Simulation summary

Pt3 Rh1 (110) surface (I4/mmm); r²SCAN; work function Φ 5.19 eV
Cu1 Fe1 Ge2 Ni1 (011) surface (Pmma); r²SCAN; work function Φ 4.92 eV
Er1 Ga2 Sm2 (310) surface (P4/mbm); r²SCAN; work function Φ 3.31 eV
FeVTe3 (P21/m), (100) surface; r2SCAN+rVV10; work function Φ 4.91 eV
Pd8Ga2Te (Imma), (010) surface; r²SCAN; work function Φ 4.94 eV
Ir3 Ru1 (110) surface (I4/mmm); r²SCAN; work function Φ 4.86 eV
Ga1 Ge2 Ir2 (022̄1) surface (P3̄m1); r²SCAN; work function Φ 4.52 eV
Ni1 Os1 (201) surface (P4/mmm), spin-restricted; r²SCAN; work function Φ 4.99 eV
Na1 Pb4 Se5 (010) surface (Immm); r2SCAN+rVV10; work function Φ 4.93 eV
ZrTi2S (P42/n), (121) surface; r²SCAN; work function Φ 3.66 eV
Pd2 Zr1 (110) surface (I4/mmm); r²SCAN; work function Φ 4.07 eV
SrRhSi2 (P21/m), (111) surface; r²SCAN; work function Φ 3.43 eV
N2 Ti5 (112) surface (C2/c); r²SCAN; work function Φ 4.07 eV
Al1 Si2 Zr2 (110) surface (Immm); r²SCAN; work function Φ 4.38 eV
Fe3 In1 Sn2 (0001) surface (P6/mmm); r²SCAN; work function Φ 4.79 eV
Ti5Ir (Cmmm), (031) surface; r²SCAN; work function Φ 3.44 eV
N5 Ti4 (130) surface (I4/m); r²SCAN; work function Φ 3.72 eV
Ga3 Tb2 Zn2 (112) surface (Cmcm); r²SCAN; work function Φ 3.96 eV
Sc1 Se4 Te1 (110) surface (C2/m); r2SCAN+rVV10; work function Φ 4.91 eV
La3RhIr (C2/m), (001) surface; r²SCAN; work function Φ 2.51 eV
Cu1 In3 Sc5 (112̄0) surface (P6₃/mcm); r2SCAN+rVV10; work function Φ 4.01 eV
C2 U1 W1 (111) surface (Pnma); r²SCAN; work function Φ 3.58 eV
Co3 Ir1 (110) surface (Pm3̄m); r²SCAN; work function Φ 4.61 eV
HfPd5 (C2/m), (13-1) surface; r2SCAN+rVV10; work function Φ 4.73 eV